First-principles data

We ran r²SCAN on Ta3Ru (P4/mmm) ((001) in-plane biaxial strain of +1.5%) and found that its calculated VBM–CBM gap is 0.00 eV.
When Cu5Pt7 (P3m1) is calculated with GGA-PBEsol, the density of electronic states g(E) within roughly 0.4 eV on either side of the Fermi level is 0.806 states/eV per atom.
When Zr4Ta4SiGe3 (Pm) is calculated with HSE, the density of electronic states g(E) within roughly 0.4 eV on either side of the Fermi level is 0.405 states/eV per atom.
We ran HSE on GaInP2 (P3m1) and found that its calculated Eg^dir is 1.518 eV. Experiment gives Ga0.5In0.5P (alloy, F-43m) a band gap of 1.98 eV.
When CoCu2 (P-3m1) ((0001) in-plane biaxial strain of -3%) is calculated with LDA, the net magnetization is 0.43 μB per atom.
When Na3CrO4 (I-42m) is calculated with HSE, the net magnetization is 0.12 μB per atom.
When InPbGaF6 (P312) is calculated with SOGGA11-X, the calculated Eg^dir is 5.745 eV and the median optical transition energy E_med is 10.00 eV.
When InSb (R-3m) is calculated with vdW-DF-C09, the bulk elastic modulus is 56 GPa. Experiment gives InSb (zincblende, F-43m) a bulk modulus of 47 GPa.